First-principles data

ωB97M-V//ωB97X-D3(BJ) run on gaseous SbHBr, name: bromohydridoantimony finished: Sb 5p contribution to the orbital occupied by the extra electron at the optimized anion geometry = 93 %, Br 4p contribution to the orbital occupied by the extra electron at the optimized anion geometry = 6 %, root-mean-square orbital radius r_rms of the excess electron (relaxed anion) = 1.9 Å
HISS run on quartz (O2Si) (space group P3_221, #154), C dopant on an O site next to the H interstitial (C_O–H_i), net spin 0 μB at charge +1 and 1 μB at charge 0 (remark: such barriers missed their lab check, and real ones can be far lower) finished: height of the crossing point above the initial-state minimum in the configuration coordinate diagram, hole capture at q = 0 = 0.26 eV, hole capture barrier from Marcus theory (initial charge state 0) = 0.21 eV
transition-state theory on HSE06-D3(BJ)//r2SCAN+rVV10 run on amorphous HfO2 with 6.7 OH/nm², reaction [C4H4N]* + HfCl4 → Cl* + [C4H4N]HfCl3 at a full inhibitor layer of pyrrole (bound by pyrrole + OH* → C4H4N* + H2O; 3.3 per nm²), 1.19 nm² cell, gas at 10 Pa (remark: not checked against measurements; in the adsorbed product the ligand only bridges to the surface; one patch of a glass that a learned potential made; other bonds change too; with estimated vibrations) finished: −kB d ln k_des/d(1/T) of the gaseous product at 250 °C = 1.03 eV, log10 of the desorption rate constant of the gaseous product in s⁻¹ at 250 °C = 9.4
r2SCAN+rVV10 run on Sc-doped tetragonal (P42/nmc) ZrO2 with Sc on 12.5% of cation sites and compensating vacancies on 3.12% of O sites, stress-free, one quasi-random Zr28Sc4O62 cell finished: V/N_cation = 33.17 Å^3
CCSD(T)//ωB97X-D3(BJ) run on gas-phase dissociative ionization e⁻ + Ta(NtBu) → Ta⁺ + NtBu + 2 e⁻ (remark: not checked against measurements; a large triples correction; an atom's spin-orbit lowering may be too small) finished: thermochemical threshold at 0 K = 13.55 eV
r2SCAN meta-GGA run on interstitial H in amorphous Ga2O3, charge +1, as a hydroxyl whose O is bonded to Ga at 1.88 Å, Ga at 1.96 Å, with the next O 1.86 Å from H (remark: a learned potential made the glass; this method's wavenumbers just missed their lab check) finished: harmonic ν(O-H) = 3391 cm⁻¹, oxygen–hydrogen bond length = 0.982 Å, q_Bader(H) = 0.63 e
PBE0-D3(BJ) on r2SCAN+rVV10 geometries run on non-crystalline As2Se3, reaction As-As + H2O → As-OH + H-As of one molecule with one As-As bond, at one 2.55 Å bond picked as typical, with the attacked As bonded to 2 Se and 1 As, and the leaving As to 2 Se and 1 As at angles of 101° and 103° to the bond (remark: barely checked against measurements; a learned potential made the glass; probably about 0.2 eV too low, to judge by coupled cluster on molecules; the attacked bond doesn't fully break) finished: energy of the transition state with respect to the separated reactants (free molecule and glass) = 2.09 eV, activation barrier ΔE‡ referenced to the molecule's most stable precursor state at the bond = 2.69 eV
rev-vdW-DF2 run on the reaction CH2C(CH)O* → CH2C(C)O* + H* on Ru(0001) finished: breaking C-H bond distance at the TS = 1.61 Å, ν_imag of the transition state (magnitude, slab frozen) = 836 cm⁻¹, q_Bader(ads) at the TS = -0.95 e, ΔZPE‡ (forward) = -0.12 eV
r2SCAN meta-GGA run on amorphous InGaZnO4 (cooled at 3 K/ps), O atom (bonded to 1 In and 2 Ga; 3.65 Å from the defect) at interstitial H (charge +1; as a hydroxyl; nearest metals In at 2.6 Å, Zn at 2.6 Å, In at 2.6 Å, Ga at 2.7 Å and Zn at 2.9 Å) (remark: not checked against measurements; a learned potential made the glass; includes a lasting rearrangement of the glass; without the cell's charged background, about 0.2 eV higher per unit of positive charge; with the core hole its sign may differ) finished: initial-state ΔBE(O 1s) vs. the O mean in the defect-free film = 0.26 eV, initial-state contribution to the O 1s binding energy shift, referenced to the same atom with no defect present = -0.07 eV
a collision-limit estimate on ωB97M(2)//PBE0-D3(BJ) run on gas-phase reaction NbF4 → NbF3 + F (remark: not checked against measurements; a ground state's spin is unsure) finished: common logarithm of an upper bound on the high-pressure-limit rate constant in s⁻¹ at 200 °C = -43.4, common logarithm of an upper bound on the high-pressure-limit rate constant in s⁻¹ at 300 °C = -32.8, common logarithm of an upper bound on the high-pressure-limit rate constant in s⁻¹ at 400 °C = -25.4
CCSD(T)//ωB97X-D3(BJ) run on gas-phase ion-pair formation e⁻ + SiCpH → SiCp⁺ + H⁻ + e⁻ (remark: not checked against measurements) finished: thermochemical threshold at 0 K = 7.35 eV
r2SCAN meta-GGA run on interstitial O at the Σ3 (111)[1-10] symmetric tilt grain boundary in bcc Mo, one O atom per 0.17 nm² of boundary, pulled along its normal at 0 K with the lateral lattice held, 30-site bicrystal 4.5 Å across at its narrowest with boundaries 14 Å apart, strain counted from the clean bicrystal's length finished: distance between the Mo-O neighbours that the load stretches most (at 0% strain) = 2.20 Å, radius of the largest empty sphere between nuclei at 0% strain = 1.9 Å, radius of the largest empty sphere between nuclei at 12% strain = 2.4 Å, largest lateral slip between neighbouring atoms (at 12% strain) = 1.9 Å
rev-vdW-DF2 with HSE06 band edges run on B-Ta2O5 (space group C2/c), Li on Ta's site, with the pure elements as reservoirs (remark: not checked against measurements) finished: formation energy ΔEf with the Fermi level at the center of the bandgap = 7.71 eV, lowest-formation-energy charge state at midgap = -4 e
r2SCAN+rVV10//rev-vdW-DF2 run on TiSi(210) surface reaction CH3CH2C* → CH3CHC* + H* (Si-terminated slab, cell edges b < c < a) (remark: not checked against measurements) finished: reaction energy E_rxn, non-interacting separate adsorbates = 0.31 eV
rev-vdW-DF2 run on reaction RhCp(CO)2* → Rh(cyclo[CCHCHCHCH])(CO)2* + H* on Rh(111) precovered with 1.3 (Cp) per nm², 1.57 nm² cell (remark: this method missed its lab check on clean surfaces' barriers; the barrier may be too high, as the path starts above the reactants' lowest state) finished: transition-state energy referenced to the vapour-phase reactant = -2.60 eV
transition-state theory on HSE06-D3(BJ)//r2SCAN+rVV10 run on Si(111) with one F bonded to every outermost Si atom, etch step F2(g) → F (on a further Si) + F (on its neighbour Si and a further Si), with the surface's Si-Si parted (the first reaction of F2 near the Si-Si back bond of (*Si)3SiF), 1.15 nm² cell (remark: r2SCAN+rVV10 missed its lab check on barriers; another bond may react more easily) finished: log10 of the reaction rate per free site (s⁻¹) from the gas at 1 Torr and 25 °C = -3.2, log10 of the reaction rate per free site (s⁻¹) from the gas at 1 Torr and 250 °C = -0.4, log10 of the reaction rate per free site (s⁻¹) from the gas at 1 Torr and 600 °C = 1.2
transition-state theory on r2SCAN+rVV10 (no better than guessing on published processes) run on bare tungsten(110) versus amorphous SiO2, OH coverage 4.1 nm⁻², initial uptake of methoxo(methyl)bis(methylcyclopentadienyl)hafnium after the inhibitor 3-hexyne (100 Pa; a layer with a one-molecule gap in each cell wherever it stays), precursor at 10 Pa (remark: this method missed its lab check on sticking probabilities; first steps on ideal surfaces, not a film's selectivity; one patch of a glass that a learned potential made; the reference surface relaxed to a lower form; the slab has a lower form; this approach missed its lab check on selectivity; uptake on W(110) is rough) finished: log10[uptake rate on W(110) / uptake rate on SiO2] at 150 °C = -7.5, log10[uptake rate on W(110) / uptake rate on SiO2] at 250 °C = -6.9, log10[uptake rate on W(110) / uptake rate on SiO2] at 350 °C = -5.9
r2SCAN with half a core hole run on amorphous multicomponent oxide with In, Ga and Zn cations in a mole ratio of 3:1:1, hydroxyl's O at interstitial H (charge +1) (remark: such values missed their lab check; a learned potential made the glass; some sites include a lasting rearrangement of the glass) finished: photon energy at which the O K-edge absorption cross-section rises to 0.25 Mb (mean of 16 sites, 1 eV broadening, calibrated on the experimental ZnO peak) = 533.28 eV, O K-edge XAS leading-edge position at a cross section of 0.25 Mb, minimum over 16 absorbing sites, with 1 eV broadening and energies calibrated to the measured ZnO peak = 532.70 eV, O K-edge onset (σ = 0.25 Mb, 1 eV broadening, calibrated to expt. ZnO peak, max. of 16 sites) = 534.10 eV, 1σ spread in the O K-edge onset energy across 16 sites = 0.42 eV, center of gravity of the O K-edge absorption from 528 to 548 eV (mean of 16 sites, 1 eV broadening, energy scale calibrated to the measured ZnO peak) = 539.85 eV, centre of gravity of the oxygen K-edge X-ray absorption from 528 to 548 eV, with 1 eV broadening and the energy scale set by the measured ZnO peak, smallest of 16 site values = 539.45 eV
r2SCAN+rVV10//rev-vdW-DF2 run on *AlH(CH3)2Br + *TiBr3 → *Al(CH3)2Br + *TiHBr3 on Al-terminated Al3Ti(110) (remark: this method puts whole depositions too far uphill; may include the slab's own magnetism; the program warned about an electronic state; an adsorbate has partly split) finished: reaction energy E_rxn, non-interacting separate adsorbates = -0.04 eV
PBEsol ΔSCF on r2SCAN+rVV10 geometries run on TiN(111), with a full layer of O in the places of the next N, and H on one O in three, F atom (in F4S, which has no bond to the surface; bonded to S; one of 2 alike) of reacted SF6 (split into F4S (with no bond to the surface) and 2 × F (on Ti)), coverage 1.08 per nm² (remark: not checked against measurements; an idealized termination; other products may be lower; a charge-transfer final state, so the main line may lie higher) finished: F 1s binding energy shift relative to F bonded to S in gas-phase SF6 (work function of the adsorbate-free surface added) = -3.90 eV
HSE06-D3(BJ)//r2SCAN+rVV10 run on otherwise bare AlN(10-10), reaction In(CH3)3(g) + NH2* → NH(In(CH3)2)* + CH4(g) (exchange with a surface group; the two bonds swap partners) at a surface Al atom, a neighbouring N bears H, 1.23 nm² cell (remark: not checked against measurements; the reference surface relaxed to a lower form; the surface rearranged as it relaxed) finished: pre-reaction adsorption energy, negative when bound = -2.63 eV
rev-vdW-DF2 run on NiCp(NO) adsorbed on Si-terminated NiSi2(111) finished: Ni–N bond length in the adsorbate = 1.87 Å, N–O bond length in the adsorbate = 1.50 Å
ωB97X-D3(BJ) run on gaseous YCl3⁻, doublet, anion of: yttrium trichloride finished: zero-point energy correction = 0.072 eV
B3LYP-D4/C-PCM run on intermediate in the aqueous cleavage of the Si-C bond of Si(CH2SiH3)F2-CH2SiH3 (a cluster model of SiC or SiCO) by HF, 3 further explicit waters, etchant at 1 mol/L, associative path; at this point: adduct finished: Si-C bond distance (bond to the leaving group) = 1.871 Å